Formula; System; Functional; Result
intermediate in aqueous H₂PO₄⁻ etching of the Si-N bond of Si(NHSiH₃)(OH)₂-NHSiH₃, a silicon nitride cluster model; "3 further explicit waters, etchant at 1 mol/L, associative path; at this point: adduct"; B3LYP-D4/C-PCM; Si–N_LG distance (LG: leaving group) 2.056 Å
TS3 for Si–N cleavage in Si(NH₂)₂F-N(SiH₃)₂ (Si3N4 cluster model) by H₂PO₄⁻ in water; "3 further explicit waters, etchant at 1 mol/L, associative path; at this point: Si-O forms and H transfer"; B3LYP-D4/C-PCM; "Si–N_LG distance (LG: leaving group) 1.737 Å; modulus of the imaginary frequency ωi 60 cm-1; forming Si–O bond distance 2.941 Å; angle of the bond being formed to the leaving-group bond 175 °"
fourth transition state in the aqueous cleavage of the Si-N bond of SiF3-NHSiH3 (a cluster model of silicon nitride) by F⁻; "4 further explicit waters, etchant at 1 mol/L, associative path; at this point: Si-N breaks"; B3LYP-D4/C-PCM; "Si–N_LG distance (LG: leaving group) 3.039 Å; modulus of the imaginary frequency ωi 72 cm-1"
fourth transition structure for aqueous-phase cleavage of Si-N in Si(OH)₃-NH₂ by OH⁻ ion, as a cluster model of silicon nitride; "2 further explicit waters, etchant at 1 mol/L, associative path; at this point: Si-N breaks"; B3LYP-D4/C-PCM; "Si–N_LG distance (LG: leaving group) 2.470 Å; modulus of the imaginary frequency ωi 155 cm-1"